Compound, Space group, System, Functional, Work function Φ [eV]
BeCu3Mg2(21-30) surface, P6_3/mmc, -, DFT-PBEsol, 4.0
Zn2Pd2NiSr5(010) surface, Cmc2_1, no spin, DFT-r2SCAN, 2.2
Al6Ru2Ni3(001) surface, Immm, no spin, DFT-r2SCAN, 4.7
Bi4PtRh3SrK(100) surface, P-1, -, r2SCAN+rVV10, 3.8
RuZrB(211) surface, Pmma, -, DFT-r2SCAN, 4.0
Cu7Fr(001) surface, C2/m, -, r2SCAN+rVV10, 2.1
CoMnP(100) surface, Pnma, -, DFT-r2SCAN, 3.6
LiTa3N4, P-3m1, (10-14) surface, DFT-r2SCAN, 3.5
Al2Ti4ON(10-10) surface, P-3m1, -, DFT-r2SCAN, 3.8
CaIr2B2, Fddd, (101) surface, r2SCAN+rVV10, 4.5
Al9Co2Ac(10-10) surface, P6/mmm, no spin, DFT-r2SCAN, 3.7
Al13Ti5Hf2(113) surface, P4/mmm, -, DFT-r2SCAN, 4.2
Ti2Hf3N6(0001) surface, P6_3/mmc, -, DFT-r2SCAN, 4.2
PtNiP6(001) surface, C2/m, -, DFT-r2SCAN, 5.3
NbHf5C6(10-14) surface, P-3m1, -, DFT-r2SCAN, 3.9
Ti24Li11N36(201) surface, Cmmm, -, DFT-r2SCAN, 4.8